CuMoPd$_2$ [I4/mmm] was studied in vdW-DF-C09 (remark: doubtful: it includes the strain energy of another functional's geometry), where its formation energy per atom equals 0.04 eV atom⁻¹.

Sc2Rh4Zn2B [I4/mmm] was studied in HSE06 hybrid DFT, where its computed band gap equals 0.00 eV.